DFT results

crystal & space group & system & functional & remark & principal ⁶⁷Zn hyperfine value (smallest in size) [MHz] & principal ⁶⁷Zn hyperfine value (middle in size) [MHz] & principal ⁶⁷Zn hyperfine value (largest in size) [MHz] \\
\hline
B4 ZnO & - & lithium dopant on a zinc site adjacent to a nitrogen dopant on an oxygen site, charge -1, spin 1/2, about C3v symmetry, nucleus: Zn with 4 O at 1.97 to 2.00 Å, 2.99 Å from the atom with the most spin & HSE06 & the isotropic part lacks core polarization & -3.88 & -4.80 & -4.80 \\
wurtzite AlN & P63mc & Zn on Al's site, charge 0, spin 1/2, about C3v symmetry, nucleus: Zn with 4 N at 1.97 to 2.23 Å, part of the defect, 2.23 Å from the atom with the most spin & HSE06 & the isotropic part lacks core polarization & -32.4 & -58.4 & -58.4 \\
corundum (Al$_2$O$_3$) & - & fluorine dopant on an oxygen site adjacent to a zinc dopant on an aluminum site, charge -1, spin 1/2, about C1 symmetry, nucleus: Zn with 3 O at 1.93 to 2.24 Å and 1 F at 2.06 Å, part of the defect and with the most spin & HSE06 & this charge is never the stable one; the isotropic part lacks core polarization & 429 & 431 & 452 \\